Calculated properties

r²SCAN with HSE06 band edges run on copper(I) nitride (Pm-3m), interstitial lithium, in equilibrium with the host's decomposition products (remark: Its formation energy is below zero at every Fermi level, so either the crystal takes up this defect in bulk, or a competing phase that would limit it isn't listed) finished: formation energy with Fermi level at valence band top (charge +1) = -1.13 eV, formation energy with Fermi level at valence band top (charge 0) = -0.29 eV
DFT (r2SCAN) run on Sr4MgTi3O12 (Im-3m) finished: Curie temperature = 125 K
r²SCAN+rVV10 shifted to the HSE06 gap run on NaCl5 (Cm) finished: Abbe number = 15
HSE06 + SOC run on Au3NbTe4 (P-43m) finished: undoped conductivity over relaxation time (900 K) = 0.0023 ×10¹⁸ per Ω m s